trigonal PtSnWSe₆ [P3m1] / r2SCAN+rVV10 / near-Fermi-level density of states (DOS, window half-width ≈ 0.2 eV) 0.182 states/eV per atom
tetragonal HfZrSi₂O₈ [I4̄m2], uniaxial [001] strain of +3% / PET-OMat-S+D3(BJ) (machine-learned potential) / cell volume per atom 11.0 Å³ per atom
antifluorite Li₂Se [Fm3̄m] / PBEsol / computed band gap Eg 2.81 eV
hexagonal CoAg [P6̄m2] / SevenNet-l3i5 (machine-learned potential) / bulk modulus 136 GPa
monoclinic In₄GaP₄As [Cm], ε_biax = -1% in the (001) plane / PBE / hole effective mass (harmonic mean over directions) 0.113 m₀
CdI₂, two-dimensional crystal, biaxial in-plane strain ε = -1% / PBE / CBM depth below vacuum 3.89 eV
cubic SrTaSbO₆ [F4̄3m] / PBE / cell volume per atom 14.1 Å³ per atom
hcp Fe [P63/mmc] / EAM (force field) (remark: without LO-TO splitting) / highest-frequency Γ mode without LO–TO splitting 231 cm^-1
MgCl₂, two-dimensional crystal, constrained to the MgBr₂ lattice / PBEsol / ⟨dNN⟩ 2.555 Å / separation of the outermost nuclei along the surface normal 2.592 Å / average distance from the Cl site to its 3 nearest neighbors 2.555 Å
FeAl [Pm-3m] / EAM (force field) / G_Hill 38.48 GPa / isotropic Young's modulus in the Voigt–Reuss–Hill (VRH) scheme 99.44 GPa / elastic constant C11 103.9 GPa / elastic constant C12 67.58 GPa / elastic constant C44 63.33 GPa [measured: Young's modulus 263 GPa (ordered bcc)]
Cs5Cl4I [P4/mmm] / PBE0@PBE / computed lowest direct band-gap energy E_dir 5.785 eV
hexagonal SrPtSb [P6̄m2] / PET-MAD-S 1.6 (machine-learned potential) / lowest zone-center optical phonon frequency (negative if imaginary) 65.28 cm^-1